crystal & space group & system & method & remark & result \\
\hline
rhombohedral Ti2S3 & R-3m & - & r2SCAN+rVV10 & - & density of states within about 0.2 eV of the Fermi level 0.435 states/eV per atom \\
orthorhombic ordered W0.75Mo0.25 & Ama2 & - & HSE06 & doubtful & density of states within about 0.2 eV of the Fermi level 0.291 states/eV per atom \\
rock-salt GaTe & - & - & r2SCAN+SOC & - & density of states within about 0.2 eV of the Fermi level 0.407 states/eV per atom; mean Fermi velocity 11.08 10⁵ m/s \\
tetragonal Zr2CuAs4 & P-4m2 & ε_biax = +1.5% in the (001) plane, all other strains zero & r²SCAN & - & density of states within about 0.2 eV of the Fermi level 0.216 states/eV per atom; energy relative to the unstrained cell 7.050 meV/atom; mean in-plane stress, positive in tension 3.979 GPa \\
hexagonal W3Ru5 & P-6m2 & - & PBEsol & - & density of states within about 0.2 eV of the Fermi level 0.881 states/eV per atom; shear modulus (Hill average) 142.5 GPa; Young's modulus (Hill average) 373.6 GPa; elastic constant C11 515.3 GPa; elastic constant C12 267.7 GPa; elastic constant C13 195.4 GPa \\
tetragonal Sr2CoAuO & P4/mmm & - & r²SCAN & - & density of states within about 0.2 eV of the Fermi level 0.501 states/eV per atom; spin polarisation near the Fermi level -29.85 %; largest spin moment on one atom 1.386 μB \\
TaRh2Cu & Fm-3m & - & optB86b-vdW & - & density of states within about 0.2 eV of the Fermi level 0.267 states/eV per atom; mean Fermi velocity 4.649 10⁵ m/s \\
orthorhombic Sc2ZrRu3Si3 & Amm2 & - & LAK & - & density of states within about 0.2 eV of the Fermi level 0.308 states/eV per atom \\
rhombohedral Ge3C & R-3m & biaxially strained by +0.8% in the (0001) plane & AM05 & - & density of states within about 0.2 eV of the Fermi level 0.070 states/eV per atom \\
monoclinic Sr2ZnAl6 & C2/m & - & r²SCAN & - & density of states within about 0.2 eV of the Fermi level 0.335 states/eV per atom \\
ScNbMoGa & P4mm & - & r2SCAN+rVV10 & - & density of states within about 0.2 eV of the Fermi level 0.662 states/eV per atom; mean Fermi velocity 3.317 10⁵ m/s \\
tetragonal Ba2IrO4 & I4/mmm & biaxially strained by -0.5% in the (110) plane & PBEsol & - & density of states within about 0.2 eV of the Fermi level 0.509 states/eV per atom; energy relative to the unstrained cell 0.504 meV/atom; mean in-plane stress, positive in tension -1.121 GPa \\